Calculated properties

Cd2ZnSeTe2 (Cm), P substituting for Se, 1 in 6 | DFT-LDA (remark: doubtful: it includes the strain energy of another functional's geometry) | substitutional energy 1.59 eV